formula, system, theory, remark, result
"hydroxylated rutile SnO2(110), with 4.7 terminal OH and 4.7 bridging OH per nm², after adsorbing 0.8 HF per nm²", "reaction HF(g) → HF(surface, split or whole), periodic surface cell, 1.29 nm² in area", RPBE//r²SCAN+rVV10, not checked against measurements; sensitive to the slab's thickness, "cumulative average reaction energy up to this coverage, starting from zero -0.58 eV"
surface obtained from bare monoclinic ZrO2(-111) by removing 5.3 O per nm² and filling the vacated sites with S, "reaction O(surface) + H2S(g) → S(surface) + H2O(g), periodic surface cell, 1.33 nm² in area", RPBE//r²SCAN+rVV10, not checked against measurements, "cumulative average reaction energy up to this coverage, starting from zero 0.28 eV; average reaction energy from 3.0 per nm² to this coverage 0.66 eV"
"TiN(100), bare before modification, with each of 1.4 N per nm² replaced by 3 Cl", "reaction N(surface) + 3 HCl(g) → 3 Cl(surface) + NH3(g), periodic surface cell, 0.71 nm² in area", r²SCAN+rVV10, not checked against measurements, "cumulative average reaction energy up to this coverage, starting from zero -3.68 eV"
Cl/AlN(10-10) with 2.2 Cl atoms nm⁻² adsorbed on the originally clean surface, "reaction Cl(g) → Cl(surface), periodic surface cell, 0.93 nm² in area", HSE06//r²SCAN+rVV10, not checked against measurements, "cumulative average reaction energy up to this coverage, starting from zero -2.94 eV"
"initially bare rutile TiO2(110), after replacing 0.9 O per nm² by 2 Cl each", "reaction O(surface) + Cl2(g) → 2 Cl(surface) + 1/2 O2(g), 1.15 nm² cell", HSE06//r²SCAN+rVV10, "not checked against measurements; a rebuilt layer, which a real surface needn't reach; sensitive to the slab's thickness", "cumulative average reaction energy up to this coverage, starting from zero -0.38 eV"
"initially bare Al(110), after adsorbing 13.3 Cl per nm²", "reaction 1/2 Cl2(g) → Cl(surface), 0.90 nm² cell", RPBE//r²SCAN+rVV10, "r2SCAN+rVV10 missed its lab check; a rebuilt layer, which a real surface needn't reach", "cumulative average reaction energy up to this coverage, starting from zero -1.98 eV; average reaction energy from 8.9 per nm² to this coverage -1.91 eV"
"initially bare InP(110), after adsorbing 16.3 H per nm²", "reaction H(g) → H(surface), 1.47 nm² cell", HSE06//r²SCAN+rVV10, "r2SCAN+rVV10 missed its lab check on metals; a rebuilt layer, which a real surface needn't reach", "cumulative average reaction energy up to this coverage, starting from zero -2.27 eV"
"bare Ir(111) following nitrogen adsorption, 7.9 × 10¹⁴ cm⁻² N added", "reaction 1/2 N2(g) → N(surface), periodic surface cell, 0.76 nm² in area", rev-vdW-DF2//r²SCAN+rVV10, r2SCAN+rVV10 missed its lab check, "cumulative average reaction energy up to this coverage, starting from zero 0.18 eV; average reaction energy from 5.2 per nm² to this coverage 0.77 eV"